GGA-PBEsol run on Rh2PdZn3 (P4/mmm), neutral H_i, 24-atom supercell finished: density of states within about 0.4 eV of the Fermi level = 0.404 states/eV per atom
r²SCAN run on LaPdAuAg (R3m), neutral v_Pd, 32-atom supercell finished: density of states within about 0.4 eV of the Fermi level = 0.400 states/eV per atom
r²SCAN run on Au4Ag3Al (P4/mmm), neutral v_Au (13-fold site), 32-atom supercell finished: density of states within about 0.4 eV of the Fermi level = 0.279 states/eV per atom
GFN1-xTB (tight binding) run on TaSi4C5 (P3m1), Ga_Ta, 1/4 substitution finished: density of states within about 0.4 eV of the Fermi level = 0.184 states/eV per atom
r²SCAN run on W4AlIn3O16 (P-1) finished: density of states within about 0.4 eV of the Fermi level = 0.403 states/eV per atom, energy of mixing from WAlO4 and WInO4 in the I41/a structure = 29.19 meV/atom
HSE run on CaYSeS (R3m), neutral Ca-on-Y antisite, 28-atom cell finished: density of states within about 0.4 eV of the Fermi level = 0.290 states/eV per atom
GGA-PBEsol run on MgPt2In (P4/mmm) finished: density of states within about 0.4 eV of the Fermi level = 0.284 states/eV per atom
HSE run on Sc5Si2Sb (Fmmm) finished: density of states within about 0.4 eV of the Fermi level = 0.884 states/eV per atom
HISS run on SrPdP (Amm2) finished: density of states within about 0.4 eV of the Fermi level = 0.366 states/eV per atom
HSE run on Nb3AlC2N2 (P3m1), neutral Al_Nb (next to 1 C and 3 N), 32-atom supercell finished: density of states within about 0.4 eV of the Fermi level = 0.221 states/eV per atom
GGA-PBEsol run on VPd12Ag3 (P4/mmm), neutral Va_Pd (site 2 of 5), 32-atom supercell finished: density of states within about 0.4 eV of the Fermi level = 1.007 states/eV per atom
r2SCAN+rVV10 run on Nb2PtSi2 (P4/mbm) finished: density of states within about 0.4 eV of the Fermi level = 0.526 states/eV per atom
r²SCAN run on Mg2ScPd2 (P-3m1) finished: density of states within about 0.4 eV of the Fermi level = 0.526 states/eV per atom
GGA-PBEsol run on Sc3Ru2Cu (P4/mmm), Ni_Ru, dopant: Ni, 25% finished: density of states within about 0.4 eV of the Fermi level = 0.575 states/eV per atom
r²SCAN run on CoNi2Pt2 (C2) finished: density of states within about 0.4 eV of the Fermi level = 0.997 states/eV per atom, spin polarisation near the Fermi level = -66.19 %, largest spin moment on one atom = 2.113 μB
BEEF-vdW run on LaAuBi2 (P4/nmm), Ag substituting for Au, 1 in 8 finished: density of states within about 0.4 eV of the Fermi level = 0.408 states/eV per atom
vdW-DF-cx run on LaCuAuGe2 (I-4m2), neutral v_Cu, 25-atom supercell finished: density of states within about 0.4 eV of the Fermi level = 0.320 states/eV per atom
MS1 run on Y3AlN (Pm-3m), Ge_Al, 1/7 substitution finished: density of states within about 0.4 eV of the Fermi level = 0.402 states/eV per atom
r²SCAN run on TiNbC (R-3m) finished: density of states within about 0.4 eV of the Fermi level = 0.628 states/eV per atom
r2SCAN+SOC run on Mo4Al3 (I4/mmm) finished: density of states within about 0.4 eV of the Fermi level = 0.494 states/eV per atom
HSE run on CrB-type scandium monosilicide finished: density of states within about 0.4 eV of the Fermi level = 0.392 states/eV per atom
r²SCAN run on In7N3P3As (Cm), Pb_In (site 3 of 7), 1/14 substitution finished: density of states within about 0.4 eV of the Fermi level = 0.127 states/eV per atom
r2SCAN+SOC run on WAl5 (P6322), Re_W, dopant: Re, 12.5% finished: density of states within about 0.4 eV of the Fermi level = 0.195 states/eV per atom
HSE12s run on phi-AgIn2, Na_Ag, dopant: Na, 25% finished: density of states within about 0.4 eV of the Fermi level = 0.344 states/eV per atom
r²SCAN run on CaPtPdGa2 (I-4m2), Al_Ga, 1/10 substitution finished: density of states within about 0.4 eV of the Fermi level = 0.470 states/eV per atom
HSE run on Pt9Pd2Sb (P4/mmm), neutral Pd-on-Pt antisite (site 4 of 4), 24-atom cell finished: density of states within about 0.4 eV of the Fermi level = 0.859 states/eV per atom
HSE run on Au8Ag3In2 (Cmmm), neutral H_i, 26-atom supercell finished: density of states within about 0.4 eV of the Fermi level = 0.257 states/eV per atom
HSE run on GeSi13C2 (Cm), Ga substituting for Si (site 1 of 10), 1 in 26 finished: density of states within about 0.4 eV of the Fermi level = 0.089 states/eV per atom
DFT-LDA run on Ti4V9 (R-3m), neutral Va_Ti (16-fold site), 52-atom supercell finished: density of states within about 0.4 eV of the Fermi level = 1.525 states/eV per atom
GGA-PBEsol run on MgTi (P4/nmm), Sn_Mg, 1/18 substitution finished: density of states within about 0.4 eV of the Fermi level = 0.724 states/eV per atom
vdW-DF-cx run on Y2FeIr4P3 (C222) finished: density of states within about 0.4 eV of the Fermi level = 0.380 states/eV per atom, spin polarisation near the Fermi level = 3.85 %, largest spin moment on one atom = 2.306 μB
r²SCAN run on Pd2Se3 (R-3c), Te_Se, 1/24 substitution finished: density of states within about 0.4 eV of the Fermi level = 0.509 states/eV per atom